Task: estimate the r2SCAN+rVV10 result for Sn:Hf$_{0.5}$Zr$_{0.5}$O$_2$ in the non-polar Pbcn phase, 12.5% Sn on cation sites (stress-free, one quasi-random Hf14Zr14Sn4O64 cell).
Answer: ECN(Sn) 5.9, mean Sn bond length 2.065 Å, ECN(Hf) 5.8, mean Hf bond length 2.080 Å, ECN(Zr) 5.8 and mean Zr bond length 2.096 Å